{"formula": "Ir substituting for one Al atom at a depth of 1.1 Å in Al-terminated Al3Ta(110)", "xc": "RPBE on rescaled rev-vdW-DF2 geometries", "remark": "the same calculation in rev-vdW-DF2 missed its lab check on pure metals", "formation energy of substitutional Ir on the Al site (referenced to the elemental solids) [eV]": -0.24, "segregation energy ΔE_seg referenced to a like site 4.0 Å beneath the surface (negative values favour this site) [eV]": -0.71}
{"formula": "substitutional Zr on the Ta site 0.9 Å below the N-terminated ε-TaN(10-11) surface", "xc": "RPBE on rescaled rev-vdW-DF2 geometries", "remark": "the same calculation in rev-vdW-DF2 missed its lab check on pure metals", "formation energy of substitutional Zr on the Ta site (referenced to the elemental solids) [eV]": -1.02, "segregation energy ΔE_seg referenced to a like site 3.3 Å beneath the surface (negative values favour this site) [eV]": -0.47}
{"formula": "one Pd atom filling a single Mo vacancy 0.6 Å beneath the Si-terminated (110) facet of Mo3Si", "xc": "r²SCAN+rVV10 on rescaled rev-vdW-DF2 geometries", "remark": "the same calculation in rev-vdW-DF2 missed its lab check on pure metals", "formation energy of substitutional Pd on the Mo site (referenced to the elemental solids) [eV]": -0.03, "segregation energy ΔE_seg referenced to a like site 4.1 Å beneath the surface (negative values favour this site) [eV]": -1.43}
{"formula": "one Pt atom replacing an Ti atom in the topmost plane of the C54-TiSi2(131) surface terminated by both Si and Ti", "case": "a < b < c setting", "xc": "BEEF-vdW on rescaled rev-vdW-DF2 geometries", "remark": "the same calculation in rev-vdW-DF2 missed its lab check on pure metals", "formation energy of substitutional Pt on the Ti site (referenced to the elemental solids) [eV]": -0.74, "segregation energy ΔE_seg referenced to a like site 4.6 Å beneath the surface (negative values favour this site) [eV]": -1.67}